Formula & Symmetry & Case & Method & Remark & CBM effective mass [m0] \\
\hline
BaSrTi2O6 & Fm-3m, no. 225 & - & r2SCAN & - & 0.62 \\
Ga2SeS & C2/m, no. 12 & 2D slab, 1 layer & r2SCAN+D3(BJ) & - & 0.20 \\
In4Ga2P3As3 & Cm & - & PBE+rVV10L & doubtful: the gap is so narrow that the bands may be inverted & 0.03 \\
BiSbTe3 & C2/m, no. 12 & 2D slab, 2 layers & GLLB-SC & - & 0.11 \\
Sn3CSi8 & Cm & - & PBEsol & doubtful: the gap is so narrow that the bands may be inverted & 0.27 \\
YScAlN3 & C2/c, no. 15 & - & r2SCAN & - & 0.34 \\
Ge8SSe5Te2 & Pm, no. 6 & - & optB88-vdW & - & 0.28 \\
MgZnI4 & P2/m, no. 10 & 2D slab, 2 layers & r2SCAN+rVV10 & - & 0.38 \\
ScInAl2O6 & P-3m1, no. 164 & - & PBEsol & - & 0.43 \\
Zn2SiGeAs4 & I-4 & - & PBEsol & doubtful & 0.05 \\
MgZnGeO4 & Imma, no. 74 & - & PBEsol & - & 0.26 \\
LuScTaNbO8 & P2, no. 3 & - & PBE & doubtful & 2.99 \\
Hf2Sn2Se3S5 & Cm, no. 8 & - & PBE+D3(BJ) & doubtful & 0.53 \\
Sc2In2AlN5 & Imm2, no. 44 & - & optB88-vdW & - & 0.39 \\
Cd6Se3Te2S & Cm, no. 8 & - & vdW-DF-C09 & - & 0.06 \\
rhombohedral WS2 & - & 2D slab, 3 layers & vdW-DF & - & 0.34 \\
SnSiGe2O8 & P2/m, no. 10 & - & revTPSS & - & 0.23 \\
InTe & P63/mmc, no. 194 & 2D slab, 3 layers & PBE+D3(BJ) & - & 0.31 \\
Ga6AsP3Sb2 & P1 & - & PBE & - & 0.06 \\
InS & P63/mmc, no. 194 & 2D slab, 3 layers & r2SCAN+D3(BJ) & - & 0.22 \\
ZnCd3P8 & C222, no. 21 & - & PBEsol & - & 0.29 \\
GeSb2SeTe3 & R3m, no. 160 & - & rVV10 & doubtful: the gap is so narrow that the bands may be inverted & 0.12 \\
Cd2HgF6 & Immm, no. 71 & - & PBEsol & - & 0.35 \\
Sc2TaNbO8 & Cm, no. 8 & - & RPBE & - & 1.08 \\
Sn3ZnO4 & Pmm2 & - & PBE+D3(BJ) & - & 0.48 \\
MoW3S12 & P4, no. 75 & - & r2SCAN+D3(BJ) & - & 0.40 \\
As4P3Br3 & Cm, no. 8 & - & PBE+D3(BJ) & - & 0.28 \\
SnPb2SiO8 & P2, no. 3 & - & LAK & - & 0.16 \\
Sn4SeS7 & P3m1, no. 156 & - & GLLB-SC & - & 0.42 \\
Mg3ZnS4 & Cmmm, no. 65 & - & mBJ & - & 0.34 \\
WMoTe4 & Cm & sheet, 2 layers & vdW-DF-cx & - & 0.48 \\
BeZn2S3 & P3m1, no. 156 & - & r2SCAN & doubtful & 0.24 \\